Computed values

| formula | symmetry | system | theory | remark | result |
|---|---|---|---|---|---|
| (110) CoPt$_3$ surface | Pmmm | 8.8 Å film | MACE-MPA-0 (machine-learned potential) | - | surface energy γ 1.75 J/m2 |
| Zr$_2$TiPd$_3$GeSi$_2$ | Imm2 | - | DFT-HSE06 | - | median energy of optical transitions 3.221 eV |
| (010) TaPt$_5$ surface | Cmmm | 5.9 Å film | DFT-r2SCAN | - | work function 4.88 eV |
| CaYAgAl | F-43m | neutral Y vacancy, 32-atom cell | DFT (LDA) | - | electronic density of states near the Fermi level (within about 0.4 eV) 0.660 states/eV per atom |
| La$_9$ScSn$_2$ | P4/mmm | neutral La vacancy (site 3 of 4), 24-atom cell, from the pure elements | DFT (LDA) | doubtful: it includes the strain energy of another functional's geometry | formation energy 1.76 eV |
| Cu$_4$MnHgGe$_2$Te$_8$ | Amm2 | - | DFT-PBEsol | - | net magnetic moment μ 0.29 Bohr magnetons per atom |
| Se$_2$S | P2$_1$ | Sb incorporated on the Se sublattice (site 2 of 2), 1 in 24 | DFT (LDA) | doubtful: it includes the strain energy of another functional's geometry | substitutional energy 0.51 eV |
| copper(I) dicyanamide | Cmcm | As incorporated on the Cu sublattice, 1 in 6 | rev-vdW-DF2 | doubtful: the moment doesn't fit the electron count, so bands are partly filled on this k-mesh | M$_{tot}$ per cell 1.625 μ_B; max. atomic spin moment m$_s$ 0.519 μ_B |
| ordered Hf$_{0.5}$Ti$_{1.5}$C | P6$_3$/mmc | neutral interstitial C, 48-atom cell, from the pure elements | DFT-HSE06 | doubtful: it includes the strain energy of another functional's geometry | formation energy -2.36 eV |
| La$_2$CuAl$_3$ | P6$_3$/mmc | neutral Cu vacancy, 36-atom cell, from the pure elements | DFT-r2SCAN | - | formation energy 1.61 eV |
| (001) K$_2$Ag$_2$GeS$_4$ surface | Fddd | 5.2 Å film | PET-MAD-S 1.6 (machine-learned potential) | - | surface energy γ 0.24 J/m2 |
| Ag2O3 | Fdd2 | In substituting for Ag, 25% In | PBEsol+D3(BJ) | - | computed largest energy gap near the Fermi level 0.331 eV; computed highest occupied to lowest unoccupied eigenvalue gap 0.331 eV |
| Zr$_2$WMoC$_4$ | P2/m | neutral W on the Mo site, 32-atom cell | DFT-HSE06 | - | electronic density of states near the Fermi level (within about 0.4 eV) 0.237 states/eV per atom |
| CsSrCaO$_6$I | R3 | - | DFT-PBEsol | - | Hill-averaged shear modulus G$_H$ 26.95 GPa; aggregate Young's modulus Y (VRH) 71.69 GPa; single-crystal elastic constant C11 116.0 GPa; single-crystal elastic constant C12 57.91 GPa; single-crystal elastic constant C13 46.83 GPa; single-crystal elastic constant C33 101.4 GPa |
| Pt$_3$Cu$_4$ | R3m | - | PET-OMat-S (machine-learned potential) | without LO-TO splitting | highest Γ-point phonon frequency 248 1/cm |
| (10-10) TiV$_2$ surface | P6$_3$/mmc | 8.7 Å film | DFT (LDA) | doubtful: it includes the strain energy of another functional's geometry | surface energy γ 2.35 J/m2 |